amorphous-phase InGaZnO$_{4}$, O atom (bonded to 2 In, 1 Ga and 1 Zn; 2.73 Å from the defect) at interstitial H (charge -1; as a hydroxyl; nearest metals Zn at 2.1 Å, Ga at 2.4 Å, In at 2.5 Å, Zn at 2.6 Å and Zn at 2.7 Å) by r2SCAN (remark: not checked against measurements; a learned potential made the glass; metals trap two of the electrons, and in HSE06 such forms are almost never as stable as charge +1; includes a lasting rearrangement of the glass; without the cell's charged background, about 0.2 eV higher per unit of positive charge; with the core hole its sign may differ) → initial-state O 1s binding-energy shift (relative to its element's mean in the defect-free film) 0.44 eV, initial-state O 1s binding-energy shift (relative to the same atom without the defect) 0.32 eV